Calculated properties

MS-PBEl predicts that Sb incorporated on the Si sublattice in anticotunnite Mg2Si (1 in 16) has an electronic density of states near the Fermi level (within about 0.4 eV) of 0.164 states/eV per atom.
HSE06 gives Si incorporated on the As sublattice in Sc4AsTe3 in Cmmm (1 in 4) an energy of substitution of 1.2 eV.
HSE06 predicts that Bi8Pd3Pt(0001) in R-3 (7.8 Å film) (remark: doubtful) has an electronic density of states near the Fermi level (within about 0.2 eV) of 0.368 states/eV per atom.
HSE06 predicts that Cd2Ag3CuGe2S2Te6 in P1 has an E_f of -0.3 eV/atom.